crystal; symmetry; system; theory; remark; result; measured
PdCo; C2/m; -; GGA-PBEsol; -; "density of states within about 0.2 eV of the Fermi energy 1.196 states/eV per atom; avg. Fermi velocity vF 2.602 10⁵ m/s; spin polarisation near the Fermi level -77.51 %; largest local magnetic moment (spin contribution) 1.966 μ_B"; PdCo (phase not stated): ordered moment = 1.97 μB (for Co, neutron diffraction)
Sr2PbRuO6; P4/mmm; -; GGA-PBEsol; doubtful; "density of states within about 0.2 eV of the Fermi energy 0.313 states/eV per atom; largest local magnetic moment (spin contribution) 1.708 μ_B"; -
MnFeCo4Ni2; P3m1; -1% biaxial strain in the (0001) plane; DFT-LDA; -; "density of states within about 0.2 eV of the Fermi energy 1.324 states/eV per atom; spin polarisation near the Fermi level -14.89 %; largest local magnetic moment (spin contribution) 1.921 μ_B"; -
Co2TiAg; Pmm2; on the lattice of Co2NiAg; r²SCAN; -; "density of states within about 0.2 eV of the Fermi energy 0.821 states/eV per atom; avg. Fermi velocity vF 2.703 10⁵ m/s; spin polarisation near the Fermi level -30.89 %; largest local magnetic moment (spin contribution) 1.610 μ_B"; -
HgMnSSe; R3m; on the lattice of CdMnSSe; GGA-PBEsol; -; "density of states within about 0.2 eV of the Fermi energy 0.472 states/eV per atom; avg. Fermi velocity vF 5.118 10⁵ m/s; spin polarisation near the Fermi level 22.94 %; largest local magnetic moment (spin contribution) 3.484 μ_B"; -
PtSeTe; P3m1; -; SCAN; -; density of states within about 0.2 eV of the Fermi energy 0.279 states/eV per atom; -
Cu2NiSn; Pm; +1.5% shear strain between [001] and [010]; LDA (VWN); -; density of states within about 0.2 eV of the Fermi energy 0.433 states/eV per atom; -
WAs2; C2/m; +3% uniaxial strain along [100], other dimensions held; GGA-PBE; -; "density of states within about 0.2 eV of the Fermi energy 0.462 states/eV per atom; ΔE vs. the undeformed cell 12.79 meV/atom; stress along the uniaxial loading direction (positive for tension) 7.244 GPa"; -
Pb2NbZrO6; Fm-3m; +0.5% uniaxial strain along [110]; r²SCAN+rVV10; -; "density of states within about 0.2 eV of the Fermi energy 0.387 states/eV per atom; ΔE vs. the undeformed cell 0.110 meV/atom; stress along the uniaxial loading direction (positive for tension) 0.368 GPa"; -
fcc Fe; Fm-3m; -; DFT-LDA; not the ground state; "density of states within about 0.2 eV of the Fermi energy 1.817 states/eV per atom; avg. Fermi velocity vF 3.451 10⁵ m/s; largest local magnetic moment (spin contribution) 0.000 μ_B"; ordered moment = 0.7 μB (fcc, for Fe, metastable fcc phase)
Mo6AlSi; Pm-3; -; DFT-LDA; -; density of states within about 0.2 eV of the Fermi energy 0.515 states/eV per atom; -
FeB-type TiSi; Pnma; +1% biaxial strain in the (100) plane; GGA-PBEsol; -; "density of states within about 0.2 eV of the Fermi energy 0.302 states/eV per atom; ΔE vs. the undeformed cell 2.439 meV/atom; ⟨σ∥⟩ (tension positive) 2.891 GPa"; -
Sr2RuSnO6; Fm-3m; -; PW91; -; "density of states within about 0.2 eV of the Fermi energy 0.440 states/eV per atom; spin polarisation near the Fermi level -92.86 %; largest local magnetic moment (spin contribution) 1.256 μ_B"; -
TiSnS3Te; P3m1; -0.5% biaxial strain in the (0001) plane; DFT-LDA; doubtful; density of states within about 0.2 eV of the Fermi energy 0.213 states/eV per atom; -
TiZrS2Se2; P-3m1; -; DFT-LDA; doubtful; density of states within about 0.2 eV of the Fermi energy 0.250 states/eV per atom; -
WReS2Te2; P-6m2; -; GGA-PBE; -; density of states within about 0.2 eV of the Fermi energy 0.338 states/eV per atom; -
YScGe; I4/mmm; -; DFT-LDA; -; density of states within about 0.2 eV of the Fermi energy 1.276 states/eV per atom; -
V2S5; Cmmm; started as Cmmm; DFT-LDA; -; "density of states within about 0.2 eV of the Fermi energy 0.587 states/eV per atom; spin polarisation near the Fermi level 13.24 %; largest local magnetic moment (spin contribution) 0.542 μ_B"; -
Hf3V2N5; R-3m; +2% biaxial strain in the (0001) plane; GGA-PBEsol; -; "density of states within about 0.2 eV of the Fermi energy 0.524 states/eV per atom; ΔE vs. the undeformed cell 12.00 meV/atom; ⟨σ∥⟩ (tension positive) 8.969 GPa"; -
RbFePBr; Cc; +1% uniaxial strain along [001]; GGA-PBEsol; doubtful; "density of states within about 0.2 eV of the Fermi energy 0.646 states/eV per atom; ΔE vs. the undeformed cell 0.667 meV/atom; stress along the uniaxial loading direction (positive for tension) 0.809 GPa"; -
RuMnCoSi; F-43m; -; r²SCAN; -; "density of states within about 0.2 eV of the Fermi energy 0.441 states/eV per atom; avg. Fermi velocity vF 1.868 10⁵ m/s; spin polarisation near the Fermi level 87.65 %; largest local magnetic moment (spin contribution) 3.134 μ_B"; -
Si5C3Ge2; I-4m2; -0.8% biaxial strain in the (001) plane; GFN1-xTB (tight binding); -; "density of states within about 0.2 eV of the Fermi energy 0.046 states/eV per atom; ⟨σ∥⟩ (tension positive) -1.925 GPa"; -
SnSe; P4_2/mmc; -; r²SCAN; -; "density of states within about 0.2 eV of the Fermi energy 0.571 states/eV per atom; avg. Fermi velocity vF 5.488 10⁵ m/s; Hill shear modulus 7.00 GPa; Young's modulus E in the Hill approximation 19.67 GPa; elastic stiffness c11 38.76 GPa; elastic stiffness c12 17.91 GPa"; "SnSe (Pnma): shear modulus = 9.7 GPa (ultrasonic pulse echo); SnSe (α, Pnma): Young's modulus = 39 GPa"
Hf2SSe2Te; -; free-standing 2D crystal; DFT-LDA; -; density of states within about 0.2 eV of the Fermi energy 0.169 states/eV per atom; -
ZnIn2; I4/mcm; +1.6% uniaxial strain along [001]; GGA-PBE; -; "density of states within about 0.2 eV of the Fermi energy 0.396 states/eV per atom; ΔE vs. the undeformed cell 0.773 meV/atom; stress along the uniaxial loading direction (positive for tension) 0.928 GPa"; -
AuCuIn2Sn4; P-3m1; -0.8% biaxial strain in the (10-10) plane; GGA-PBEsol; -; "density of states within about 0.2 eV of the Fermi energy 0.364 states/eV per atom; ΔE vs. the undeformed cell 0.590 meV/atom; ⟨σ∥⟩ (tension positive) -0.529 GPa"; -
SnSb2Te4; I-4m2; at 4 GPa; GGA-PBE; doubtful; density of states within about 0.2 eV of the Fermi energy 0.229 states/eV per atom; -
Li5ZrNAs2; P4/mmm; -; DFT-LDA; doubtful: the k-mesh, or the interpolation on it, may be too coarse; density of states within about 0.2 eV of the Fermi energy 0.107 states/eV per atom; -
RuCo3GeSi3; R3; +0.75% biaxial strain in the (0001) plane; GGA-PBEsol; -; "density of states within about 0.2 eV of the Fermi energy 0.620 states/eV per atom; spin polarisation near the Fermi level -44.41 %; largest local magnetic moment (spin contribution) 0.269 μ_B; ΔE vs. the undeformed cell 1.544 meV/atom; ⟨σ∥⟩ (tension positive) 2.696 GPa"; -
FePd; Pm-3m; -; revPBE; not the ground state; "density of states within about 0.2 eV of the Fermi energy 1.369 states/eV per atom; avg. Fermi velocity vF 2.828 10⁵ m/s; spin polarisation near the Fermi level -83.29 %; largest local magnetic moment (spin contribution) 3.153 μ_B"; FePd (CuAuI type, P4/mmm): ordered moment = 2.85 μB (for Fe)
Pb2TiMnO6; P4/mmm; +2% biaxial strain in the (001) plane; GGA-PBE; -; "density of states within about 0.2 eV of the Fermi energy 0.195 states/eV per atom; spin polarisation near the Fermi level 90.34 %; largest local magnetic moment (spin contribution) 2.785 μ_B; ΔE vs. the undeformed cell 7.766 meV/atom; ⟨σ∥⟩ (tension positive) 5.146 GPa"; -
MnFeCoNi; Pmm2; -; r²SCAN+rVV10; -; "density of states within about 0.2 eV of the Fermi energy 0.730 states/eV per atom; avg. Fermi velocity vF 3.330 10⁵ m/s; spin polarisation near the Fermi level -49.34 %; largest local magnetic moment (spin contribution) 3.256 μ_B"; -